Calculated properties

When TbNiZn [P-62m, No. 189] is calculated with r2SCAN, the plasma frequency ωp is 3.80 eV, the root-mean-square Fermi velocity is 3.71 ×10⁵ m/s, the product of resistivity and mean free path is 13.9 ×10⁻¹⁶ Ω m², the lowest plasma frequency ωp is 3.22 eV, the ħω_p (max) is 4.75 eV and the resistivity × MFP along the best axis is 8.98 ×10⁻¹⁶ Ω m².